First-principles data

When the fcc Ir(111) / Rh2Si-terminated MnP-type RhSi(101) junction (listed from the bottom up, matched at 12:3 surface cells, strained by up to 1.8%, close-packed rows parallel) is calculated with r2SCAN meta-GGA (remark: an idealized interface), the interface plane spacing, Ir (lower) / RhSi (upper) is 2.19 angstrom.